Compound, System, Method, Remark, Core-level Ti 2p3/2 binding-energy shift (relative to the substrate's own line) [eV]
pristine (001) facet of C54-type TiSi₂, "surface Ti atom (bonded to 8 Si, and to 5 C of the adsorbate; 0.5 Å above the adsorbate-free surface's top heavy atom) beside intact adsorbed CoCp2, coverage 0.64 per nm²", PBEsol ΔSCF on r2SCAN+rVV10 geometries, "its lab check passed, but had no case like this; the thin slab distorts; the surface is metastable, as it has a lower form; partly dissociated, with a bond stretched by over 18%", 1.01
hydroxylated anatase TiO₂(001) slab with 4.7 terminally bound OH per nm² of surface, "Ti atom (in C4H13N2OTi; bonded to 2 N and O, and to 2 O of the surface) of the adsorbed product of the step O-Ti(NMe2)3* + H2O → O-Ti(NMe2)2(OH)* + HNMe2 (earlier: Ti(NMe2)4 binds at O-H and loses NMe2 as HNMe2), coverage 0.78 per nm²", PBEsol ΔSCF on r2SCAN+rVV10 geometries, "its lab check passed, but had no case like this; the real surface's full reconstruction is left out; the product may have lower forms; less sure for a transition metal in a compound", -1.58
bare TiN(100), "surface Ti atom (bonded to 5 N, and to Cl of the adsorbate; 0.1 Å below the adsorbate-free surface's top heavy atom; one of 3 alike) beside the adsorbed product of the step HfCl4 → HfCl3* + Cl*, coverage 0.86 per nm²", PBEsol ΔSCF on r2SCAN+rVV10 geometries, "its lab check passed, but had no case like this; the program warned about the relaxation's electronic state; the product may have lower forms", 0.00